We ran HSE06 hybrid DFT on La2Ba2O5 (Pnma) and found that its calculated Eg^dir is 3.94 eV, its calculated energy gap including spin-orbit interaction is 3.82 eV, its ρ_calc is 5.64 g/cm3 and its formation energy with respect to competing phases is 56 meV atom⁻¹.
We ran r2SCAN meta-GGA on rock-salt zirconium(IV) carbide (Fm-3m) and found that its ρph(300 K) along the best-conducting direction (r2SCAN, SOC-corrected where applicable) is 18.22 μΩ·cm.
When Ni2HoGe2 (I4/mmm) is calculated with r²SCAN+rVV10, from the optical spectrum, the Drude plasma frequency is 5.02 eV.
We ran r2SCAN meta-GGA on Pu2Ga3Al (P63/mmc) and found that its chroma √(a*² + b*²) is 1, its lightness index L* is 80, its a* is 0.00, its CIE b* is 1, its smallest principal plasma frequency ħω_p is 1.78 eV and its second-largest principal plasma energy ħω_p as a fraction of the largest is 0.77.
When Cu2Al2SeS3 (C2) is calculated with r²SCAN's bands fitted to HSE06's (with spin-orbit coupling), the band gap used in the calculation (HSE06 with spin-orbit coupling) is 2.86 eV.
When kesterite ZnAg2GeS4 (I-4) is calculated with r2SCAN meta-GGA, the ρ_calc is 4.66 g/cm3, the formation energy with respect to competing phases is -19 meV atom⁻¹ and the atomization energy per atom is 3.33 eV/atom. Measurements on ZnAg2GeS4 (tetragonal) find a density of 4.6799 g/cm³ (calculated from X-ray cell).
When Ba3TaAs3O (Pnma) is calculated with Boltzmann equation in r²SCAN+rVV10, the Wigner coherence term as a fraction of the total lattice thermal conductivity at room temperature (r2SCAN, Boltzmann transport) is 6.48 %, the max/min LTC anisotropy at room temperature (DFT-r2SCAN + BTE) is 2.33, the lowest directional κL at room temperature (r2SCAN, phonon BTE) is 1.13 W m-1 K-1, the average relative linewidth ⟨Γ/ω⟩ at room temperature from the r2SCAN phonon Boltzmann equation is 1.27 % and the BTE-calculated mean phonon thermal conductivity κph at room temperature using the r²SCAN functional is 2.00 W m-1 K-1.
When Cs2TeS2 (Cmc2_1) is calculated with r²SCAN+rVV10 (remark: without LO-TO splitting), the maximum zone-center phonon frequency (no LO-TO splitting) is 344 cm⁻¹.